{"compound": "Re2Fe", "space_group": "I4/mmm", "system": "(1 0 3)-oriented surface", "method": "r2SCAN", "remark": "on (103), next to Fe and Re", "r2SCAN activation energy for dissociation of adsorbed N2 [eV]": 0.60, "r2SCAN final-state (FS) energy of N2 split into neighbouring adsorbates [eV]": -3.25}
{"compound": "Mg2Ni3Ga", "space_group": "R-3m", "system": "(01-15) surface, no spin", "method": "r2SCAN", "E_surf [J m⁻²]": 1.73}
{"compound": "CoIr2Pd", "space_group": "R3m", "method": "r2SCAN", "calculated band-gap energy [eV]": 0.00}
{"compound": "Sr3YAlNb4SiO14", "space_group": "P21", "method": "r2SCAN", "ΔHf [eV per atom]": -3.09}
{"compound": "YPd2In", "space_group": "I4/mmm", "system": "(1 1 4)-oriented surface, slab: large", "method": "the study of adsorption in BEEF-vdW (on RPBE's structures)", "σ_BEEF-vdW(ΔE_ads(H)) [eV]": 0.07, "BEEF-vdW ensemble standard deviation of the CO adsorption energy [eV]": 0.18, "σ_BEEF-vdW(ΔE_ads(H) − ΔE_ads(CO)) [eV]": 0.16}
{"compound": "BaSrZrNbO6", "space_group": "R-3", "method": "r2SCAN", "crystallographic density Dx [g/cm³]": 5.73, "cohesive energy (E_coh) [eV per atom]": 6.55}
{"compound": "RbBaAu3", "space_group": "Cmcm", "system": "(0 1 0)-oriented surface", "method": "r2SCAN", "E_surf [J m⁻²]": 0.11}
{"compound": "Sr3SnSe4", "space_group": "Cmmm", "method": "r2SCAN+rVV10", "ΔHf [eV per atom]": -1.87}
{"compound": "Mg5IrPt5Zn", "space_group": "Imm2", "system": "(132) surface", "method": "r2SCAN", "remark": "on the second side of (132), nearest to Ir and Mg", "r2SCAN final-state (FS) energy of H2O split into neighbouring adsorbates [eV]": -2.02}
{"compound": "TaWN2", "space_group": "R-3m", "method": "r2SCAN", "volume per atom [A^3/atom]": 12.0}
{"compound": "K4BaSrO4", "space_group": "P-3m1", "method": "r2SCAN", "volume per atom [A^3/atom]": 20.7}
{"compound": "Rb2La2S3", "space_group": "R-3m", "method": "vdW-DF-cx", "net magnetic moment μ [μ_B/atom]": 0.00}
{"compound": "trirutile magnesium bismuthate", "method": "r2SCAN+rVV10", "crystallographic density Dx [g/cm³]": 7.88, "ΔE vs. competing phases [meV/atom]": 13, "cohesive energy (E_coh) [eV per atom]": 4.12}
{"compound": "Bi8Ga14ZrRuO36", "space_group": "P2", "method": "r2SCANh", "ΔHf [eV per atom]": -1.86}
{"compound": "PrPd3Be2", "space_group": "C2/m", "method": "r2SCAN", "crystallographic density Dx [g/cm³]": 8.34, "ΔE vs. competing phases [meV/atom]": 110, "DOS at EF [per eV per atom]": 0.40}
{"compound": "alpha-BaZn2As2", "method": "r2SCAN", "calculated min. direct gap [eV]": 0.53}
{"compound": "Zn23Be2S24", "space_group": "Cm", "system": "(0 1 0)-oriented surface", "method": "r2SCAN", "E_surf [J m⁻²]": 0.51}
{"compound": "GaCr(BO3)2", "space_group": "R-3", "system": "neutral O vacancy, O-rich", "method": "r2SCAN", "defect formation enthalpy ΔHf [eV]": 6.41}
{"compound": "BaW24Al6B24", "space_group": "P-42m", "system": "(0 0 1)-oriented surface, alternative termination", "method": "r2SCAN", "E_surf [J m⁻²]": 0.91}
{"compound": "Sr7Cu16SnO24", "space_group": "Pmm2", "method": "r2SCANh", "net magnetic moment μ [μ_B/atom]": 0.00}
{"compound": "TlPa7O19", "space_group": "P-6c2", "method": "r2SCAN", "ΔHf [eV per atom]": -3.50}
{"compound": "nickel(II) selenate (NiSeO4)", "space_group": "Cmcm", "system": "(1 1 2)-oriented surface", "method": "r2SCAN+U", "valence band maximum below the vacuum level [eV]": 8.04}
{"compound": "AgCuMgSiS4", "space_group": "I-4", "method": "HSE06", "calculated band-gap energy [eV]": 2.92}
{"compound": "Ti2CuAu2", "space_group": "I4/mmm", "method": "r2SCAN", "modulus of rigidity [GPa]": 50, "Young's modulus of elasticity [GPa]": 134}
{"compound": "Sc3V2Mn4N3", "space_group": "I4/mmm", "method": "r2SCAN", "crystallographic density Dx [g/cm³]": 5.32, "ΔE vs. competing phases [meV/atom]": 89, "cohesive energy (E_coh) [eV per atom]": 5.13, "DOS at EF [per eV per atom]": 0.28}
{"compound": "Sr4Ti5O14", "space_group": "C2/m", "method": "r2SCAN+U", "crystallographic density Dx [g/cm³]": 4.94}
{"compound": "Zr2NiSi4SbTe", "space_group": "I4mm", "system": "(001) surface", "method": "r2SCAN", "remark": "on the Sb side of (001), next to Sb", "Ea(H2(g) dissociative adsorption, r2SCAN) [eV]": 1.1, "r2SCAN saddle-point energy for H2 dissociation [eV]": 1.10, "r2SCAN final-state (FS) energy of H2 split into neighbouring adsorbates [eV]": 0.20}
{"compound": "PbCu16Cd8Si7Te8S24", "space_group": "Cm", "system": "(0 1 0)-oriented surface", "method": "r2SCAN", "remark": "may be polar", "E_surf [J m⁻²]": 0.42}
{"compound": "Pt2AlO6", "space_group": "P42/mnm", "method": "r2SCAN", "crystallographic density Dx [g/cm³]": 9.32, "cohesive energy (E_coh) [eV per atom]": 4.91, "DOS at EF [per eV per atom]": 0.372}
{"compound": "Li2SrRuSi", "space_group": "P4/nmm", "method": "r2SCAN", "net magnetic moment μ [μ_B/atom]": 0.00}
{"compound": "orthorhombic La2TiO5", "system": "V_O defect", "method": "the study of a defect (r2SCAN, against HSE06's band edges)", "O vacancy formation energy under O-poor conditions with the Fermi level at mid-gap [eV]": -2.45}
{"compound": "TeO3", "space_group": "Cmcm", "method": "r2SCAN for the defects, against the other code's G0W0 band edges", "p-type Fermi-level pinning energy relative to the G₀W₀ valence band maximum [eV]": 1.58, "n-type pinning energy below the G0W0 conduction band minimum [eV]": -1.97}